Computed values

DFT (PBEsol) run on W5Si3 (space group I4/mcm), interstitial Cl (remark: not checked against measurements; a host atom left its site as it relaxed) finished: formation energy relative to that of Cl's most stable site (extreme W-rich limit, where a native defect costs no energy) = 3.30 eV, formation energy relative to that of Cl's most stable site (extreme Si-rich limit, where a native defect costs no energy) = 3.80 eV, formation energy relative to that of Cl's most stable site (chemical potentials midway between their two extremes) = 3.41 eV